Calculations on interstitial Mo in amorphous ZrSiO4 (charge state +3, averaged over the lowest-energy site in each cell) with DFT (r2SCAN) (remark: this method missed its lab check; a learned potential made the glass) yield a shortest Mo–X distance (X = any atom) of 2.02 Å.